Computed values

Within r²SCAN + dilute-defect thermodynamics with r²SCAN vibrations, antisite–interstitial pair (Ti_Al + Al_i) in tetragonal titanium trialuminide (space group I4/mmm, #139) (most stable configuration found, D0_22 phase) (remark: not checked against measurements; uses lower magnetic states in which it wasn't relaxed) is found to have a log₁₀ of the thermal-equilibrium defect concentration per lattice site at 400 °C at exact stoichiometry of -24.2, a log₁₀ of the thermal-equilibrium defect concentration per lattice site at 400 °C for an 0.2 at.% Al excess of -29.5 and a log₁₀ of the thermal-equilibrium defect concentration per lattice site at 400 °C for an 0.2 at.% Ti excess of -18.9. Interstitial W in tetragonal pentatungsten trisilicide (space group I4/mcm, #140) (non-split, open-site interstitial, lowest E$_{f}$ of those found) was studied in RPBE + dilute-defect thermodynamics with r²SCAN vibrations (remark: not checked against measurements), where its log₁₀ of the thermal-equilibrium defect concentration per lattice site at 400 °C at exact stoichiometry equals -38.1, its log₁₀ of the thermal-equilibrium defect concentration per lattice site at 400 °C for an 0.2 at.% Si excess equals -39.4 and its log₁₀ of the thermal-equilibrium defect concentration per lattice site at 400 °C for an 0.2 at.% W excess equals -37.6.